Calculated properties

Task: estimate the r2SCANh result for KGaGeSeS₃ [P1, no. 1].
Answer: computed minimum direct band gap 3.452 eV

Task: estimate the GGA-PBEsol result for fluorite-type barium bromide.
Answer: computed minimum direct band gap 4.679 eV

Task: estimate the HSE result for wurtzite-derived Zn₃MoN₄ (-2% isotropic strain within the (001) plane).
Answer: computed minimum direct band gap 3.554 eV

Task: estimate the HSE result for Rb₂Na₂HgAs₂ [R3̄m, no. 166] (with the lattice vectors of K₂Na₂HgAs₂).
Answer: computed minimum direct band gap 1.411 eV

Q: What does HSE give for LiAuO₂ [Cmcm, no. 63]?
A: The computed minimum direct band gap is 3.359 eV.

Task: estimate the HSE result for Cs₂CaCl₄ [I4/mmm, no. 139].
Answer: computed minimum direct band gap 6.461 eV

Task: estimate the HSE result for In2Al3N5 [R-3m] (at 7.5 GPa).
Answer: computed minimum direct band gap 3.926 eV

Q: What does DD-r2SCANH+SOC give for BeZn4SeTe4 [Imm2] (+1.5% biaxial strain in the (001) plane, other dimensions held)?
A: The computed minimum direct band gap is 2.357 eV.

Task: estimate the HISS+SOC result for ZnInGaSnN₄ [Pm, no. 6].
Answer: computed minimum direct band gap 1.550 eV

Q: What does HSE give for Na3F2Cl [P-3m1]?
A: The computed minimum direct band gap is 5.363 eV.

Q: What does HSE give for ZnWO₄ (zinc tungstate) [P2/c, no. 13] (+2% [010] uniaxial strain)?
A: The computed minimum direct band gap is 4.546 eV, the strain-induced change in total energy is 1.585 meV atom⁻¹ and the uniaxial normal stress (compression negative) is 2.202 GPa.

Task: estimate the revTPSS result for In2CN2O2 [P63/mmc].
Answer: computed minimum direct band gap 2.159 eV

Task: estimate the GLLB-SC result for ZrGeC₂ [P3m1, no. 156] (with the lattice vectors of ZrSiC₂).
Answer: computed minimum direct band gap 2.198 eV

Task: estimate the DFT-LDA result for Cd₄S₂SeTe [I4̄2m, no. 121].
Answer: computed minimum direct band gap 0.489 eV

Q: What does optB88-vdW give for SiTe (silicon monotelluride) [Cmc2₁, no. 36] (remark: doubtful: the gap is so narrow that the bands may be crossed or inverted)?
A: The computed minimum direct band gap is 0.231 eV.

Task: estimate the HSE result for Al5C3N [P63mc] (-2% biaxial strain in the (0001) plane).
Answer: computed minimum direct band gap 2.576 eV